Computed values

Within r2SCAN, Y2ScPt (Pnma) (face: (0 1 0)) is found to have an area fraction of {010} facets in the Wulff shape of 5 %.